Simulation summary

1. α-cristobalite SiO2(101) surface with 4.9 single silanol groups per nm², band of the antisymmetric Hf-Cl stretch of Cl bonded to Hf (one mode per cell) at the reacting site after the step Y-O-H* + HfCl4 → Y-O-HfCl3* + HCl (earlier: YCp3 binds at O-H and loses Cp as CpH, then H2O replaces the grafted group's Cp with OH, releasing CpH (twice)), 1.6 nm² per periodic cell: PBEsol (remark: not checked against measurements; another conformer than in r2SCAN+rVV10; one OH had gained or lost an atom beforehand, which the equation doesn't show; the product may have lower forms; less sure, as it couples to atoms that were held; rough, from few k-points) infrared band strength per cell, summed over the two in-plane axes 110 km/mol
2. β-Si3N4(0001) with 6.0 NH2 and 6.0 NH per nm², band of the symmetric C-H stretch of CH2 bonded to two C (mixed with the C-H stretch of CH2 bonded to two C; one mode per cell) at the reacting site after the step Ru(chd)(CO)3 → Ru(chd)(CO)2* + CO (chd = 1,3-cyclohexadiene), 1.5 nm² cell: rev-vdW-DF2 (remark: not checked against measurements; the product may have lower forms) infrared band strength per cell for out-of-plane polarisation 1.5 km/mol
3. hydroxylated (-111) surface of monoclinic HfO2 with 2.3 terminal OH/nm² and 2.3 bridging OH/nm², band of the bend of CH bonded to two C and Hf (mixed with the bend of OH bonded to two Hf; the 6th highest in wavenumber of 6 such; 7 modes per cell) at the reacting site after the step O-H* + HfCp2Cl2 → O-Hf(C5H5)2Cl* + HCl, 1.3 nm² per periodic cell: r2SCAN+rVV10 (remark: not checked against measurements; the product may have lower forms) infrared band strength per cell for out-of-plane polarisation 160 km/mol
4. bare Mo(110), band of the antisymmetric C-H stretch of CH3 bonded to In and Mo (one mode per cell) at the reacting site after the step InMe3 → InMe2* + Me*, 1.1 nm² cell: rev-vdW-DF2 (remark: not checked against measurements; the product may have lower forms) infrared band strength per cell for out-of-plane polarisation 0.2 km/mol
5. clean InAs(110) slab, band of the rock of CH3 bonded to Si (the highest in wavenumber of 3 such; 3 modes per cell) at the reacting site after the step SiMe3(NMe2) → SiMe3* + NMe2*, 1.6 nm² per periodic cell: r2SCAN+rVV10 (remark: not checked against measurements; the product may have lower forms) infrared band strength per cell for out-of-plane polarisation 50 km/mol
6. pristine Ru(0001), band of the twist of CH2 bonded to C and S (mixed with the rock of CH3 bonded to C; one mode per cell) at the reacting site after the step EtSH → SEt* + H* (EtSH dissociates at a bond to H), 1.0 nm² per periodic cell: PBEsol (remark: not checked against measurements; the product may have lower forms) infrared band strength per cell for out-of-plane polarisation 0.1 km/mol
7. pristine Si(001)(2×1), band of the symmetric Sn-H stretch of SnH2 bonded to Ge (one mode per cell) at the reacting site after the step SnH4(g) → SnH3* + H* (at neighbouring atoms of two dimers in one row (bare Si and bare Ge)), 2.4 nm² per periodic cell: rev-vdW-DF2 (remark: not checked against measurements; the product may have lower forms) infrared band strength per cell for out-of-plane polarisation 70 km/mol
8. amorphous InGaZnO4 with 6.9 OH per nm², band of the O-H stretch of hydrogen-bonded OH bonded to Ga and In (the lower in wavenumber of 2 such; one mode per cell) at the reacting site before the step O-H* + O-SiH2(NEt2)* → (O)2SiH2* + HNEt2 (earlier: SiH2(NEt2)2 binds at O-H and loses NEt2 as HNEt2), 1.2 nm² cell: r2SCAN+rVV10 (remark: not checked against measurements; one small patch, and a learned potential made the glass) infrared band strength per cell for out-of-plane polarisation 230 km/mol
9. hydroxylated α-Al2O3(0001) surface with 15.3 bridging OH groups per nm², band of the bend of OH bonded to two Al and Ru (the 2nd highest in wavenumber of 3 such; one mode per cell) at the reacting site after the step O-H* + Ru(EtCp)2 → O-Ru(EtCp)* + EtCpH, 1.4 nm² per periodic cell: PBEsol (remark: not checked against measurements; the product may have lower forms) infrared band strength per cell for out-of-plane polarisation 25 km/mol